crystal	space group	case	functional	volume [Å³/atom]
Sr3CdIrO6 (strontium cadmium iridium oxide)	R-3c, no. 167	+1.6% biaxial strain parallel to (0001)	LDA	13.7